Simulation summary

crystal; symmetry; method; result
rhombohedral SrCeN2; R-3m, no. 166; HSE06; theoretical smallest direct gap 2.10 eV
monoclinic Cu2In2TeS3; C2, no. 5; HSE06; "theoretical smallest direct gap 1.07 eV; theoretical band-gap energy (incl. SOC) 1.01 eV"
monoclinic Li3PaS4; P2/c, no. 13; HSE06; theoretical smallest direct gap 2.83 eV
trigonal Ca4Bi2O9; P-3c1, no. 165; HSE06; theoretical smallest direct gap 3.25 eV
orthorhombic Na2CuP; Cmcm, no. 63; HSE06; theoretical smallest direct gap 1.49 eV
skutterudite IrSb3; -; HSE06; "theoretical smallest direct gap 0.73 eV; theoretical band-gap energy (incl. SOC) 0.74 eV"
Na3Ca2BiO6; Fddd; HSE06; "theoretical smallest direct gap 3.34 eV; theoretical band-gap energy (incl. SOC) 3.36 eV"
monoclinic BaSrLaBiO6; Pc, no. 7; HSE06; "theoretical smallest direct gap 3.94 eV; theoretical band-gap energy (incl. SOC) 3.63 eV; crystal density 6.80 g/cm³; E_compound − E_competing phases 7 meV atom⁻¹"